DFT results

r2SCAN+SOC predicts that the SrCa2Au(110) surface (No. 99) (8.0 Å film) has a density of states within about 0.2 eV of the Fermi level of 0.851 states/eV per atom.

rev-vdW-DF2 predicts that beta-PbO (No. 57) has a formation energy of -1.24 eV/atom. Measurements on it find a formation enthalpy of -218 kJ/mol (298 K, yellow form).

PBEsol gives Ti4CoCu3 (No. 107) a volume of 13.6 Å³/atom.

r2SCAN+D3(BJ)-ATM+SOC predicts that the PtB(100) surface (No. 139) (5.7 Å film) (remark: doubtful) has a work function of 4.99 eV.